Computed values

We ran MACE-MPA-0 (machine-learned potential) on Zr<sub>3</sub>TiMoC<sub>4</sub> [Cm] and found that its formation enthalpy is -0.68 eV atom⁻¹.
We ran MS0 on substitutional iodine on the selenium site (ISe) (site 2 of 2) in Pb<sub>2</sub>SeTe [P2/m] (1 out of 6) (remark: doubtful: it includes the strain energy of another functional's geometry) and found that its energy of substitution is 0.48 eV.
When LaCoIrGe<sub>2</sub> [I-4m2] is calculated with DFT (PBEsol), the bulk modulus K is 135 GPa.
We ran mTASK on Hf<sub>5</sub>N<sub>4</sub> [I4/m] and found that its calculated band-gap energy is 0.00 eV.